First-principles data

SiH2(NEt2)2 adsorbed on hydroxylated monoclinic ZrO2(-111), with 4.5 bridging OH per nm², adsorbed without dissociation, 0.75/nm² by r2SCAN+rVV10 (remark: a bond of the surface opens) => shortest adsorbate–surface N–Zr distance 2.58 Å, shortest adsorbate–surface H–Zr distance 2.15 Å, shortest adsorbate–surface Si–O distance 1.71 Å, shortest O-H···N hydrogen bond length, from surface H to acceptor N 1.90 Å, largest Si-H bond length change upon adsorption 0.106 Å, largest Si-N bond length change upon adsorption 0.088 Å